Simulation summary

Q: What does PET-OMAD-S (machine-learned potential) give for tetragonal Pt3RhRu4 (space group P4mm, No. 99)?
A: The lowest zone-center optical phonon frequency (negative if imaginary) is 58.01 cm^-1.

Q: What does PET-MAD-S 1.6 (machine-learned potential) give for monoclinic AlLa2Si (space group P2_1/m, No. 11)?
A: The lowest zone-center optical phonon frequency (negative if imaginary) is 67.50 cm^-1.